crystal, system, theory, remark, in-plane 2D polarization [pC/m], cation effective charge over the full polar displacement [e]
two-dimensional GeS monolayer with the SnS-type lattice, "under -4% biaxial strain, relaxed from a polar initial structure", r²SCAN+rVV10, not checked against measurements; the polarization's branch is taken from another method, 572, 4.6
two-dimensional SnSe monolayer with the SnS-type lattice, "armchair-direction strain of +4%, laterally clamped, geometry optimization from a polar state", HSE06 on r²SCAN+rVV10 geometries, not checked against measurements, 351, 4.5